Calculated properties

## AsS (C2/c), at 3 GPa
LDA results
remark: doubtful
conduction-band effective mass: 0.37 m0

## Mn2GeCl6 (C2/m)
r²SCAN results
remark: doubtful
conduction-band effective mass: 1.73 m0

## NbS2H (R3m)
rVV10 results
conduction-band effective mass: 0.75 m0

## alpha-GeSe (Pnma), +0.75% uniaxial strain along [010]
r²SCAN results
conduction-band effective mass: 0.25 m0

## CsLuCdTe3 (Cmcm)
PBEsol results
remark: doubtful
conduction-band effective mass: 0.37 m0

## Al3Ga3S6TeSe2 (Cm), +2% (001) biaxial strain
HSE06 results
conduction-band effective mass: 0.27 m0

## InGa3P4 (P-4m2)
r²SCAN results
remark: doubtful
conduction-band effective mass: 0.20 m0

## HgBe2Te3 (Imm2)
PBEsol results
remark: doubtful
conduction-band effective mass: 0.43 m0

## trirutile-type MgTa2O6, -1.5% (001) biaxial strain
LDA results
conduction-band effective mass: 1.30 m0

## Li2O (Pnma), +3% biaxial strain in the (100) plane
WC results
conduction-band effective mass: 0.76 m0

## AlHfTaO6 (P42nm), on the lattice of AlGeTaO6
TM results
conduction-band effective mass: 0.98 m0

## Sr3In2O6 (I4/mmm), +0.75% (001) biaxial strain
r²SCAN results
conduction-band effective mass: 0.33 m0

## LaHfNO2 (Imma), under 2.5 GPa
r²SCAN results
remark: doubtful
conduction-band effective mass: 0.69 m0

## In2Ga4SeS5 (Cm), [010], [100] shear strain component = +5.4%
rev-vdW-DF2 results
conduction-band effective mass: 0.15 m0

## V2Se5 (Pmmn)
TASK results
conduction-band effective mass: 1.00 m0

## LuAlH6 (R-3m)
r²SCAN+D4 results
conduction-band effective mass: 0.29 m0

## Y2Zr2S7 (Fd-3m)
PBEsol results
conduction-band effective mass: 0.36 m0

## La4PtO8 (Cmmm)
r²SCAN+D3(BJ)-ATM results
conduction-band effective mass: 0.59 m0

## rhombohedral Se (R-3)
r²SCAN+D3(BJ) results
conduction-band effective mass: 0.43 m0

## Li2CuBiS4 (Pc)
r²SCAN results
remark: doubtful: the gap is so narrow that the bands may be inverted
conduction-band effective mass: 0.18 m0

## massicot (PbO), under 2 GPa
v2-sregTM results
conduction-band effective mass: 0.29 m0

## CdTiN2 (I-42d)
MS1 results
remark: doubtful: the result may have an error that comes from the set-up or the analysis
conduction-band effective mass: 0.78 m0

## NaCl, +0.75% (110) biaxial strain
PBEsol results
conduction-band effective mass: 0.39 m0

## α-NiMoO4 (C2/m), +1.6% (001) biaxial strain
r²SCAN+rVV10 results
remark: doubtful
conduction-band effective mass: 1.86 m0

## ordered GaP0.4As0.2Sb0.4 (I-4m2)
PBEsol results
remark: doubtful: the gap is so narrow that the bands may be inverted
conduction-band effective mass: 0.03 m0

## Li2MnSiSe4 (I-42m), +2.25% (001) biaxial strain, out-of-plane dimension fixed
MS2 results
conduction-band effective mass: 1.95 m0

## Al4BAs5 (I-4m2)
r²SCAN results
conduction-band effective mass: 0.25 m0

## KBaP (F-43m)
r²SCAN results
conduction-band effective mass: 0.28 m0

## ordered AlTeBr0.25Cl0.25I0.5 (P1)
HSE06+D3 results
conduction-band effective mass: 0.38 m0

## TiSi4C5 (R3m), [1-100] axis strained uniaxially by -1%
PBEsol results
conduction-band effective mass: 0.52 m0

## ordered Hg0.2Mg0.8S (I-4)
optB88-vdW results
conduction-band effective mass: 0.27 m0

## ordered Mg1.5Zn0.5SnO3 (P4mm), under 3 GPa
r²SCAN+D3(BJ) results
conduction-band effective mass: 0.30 m0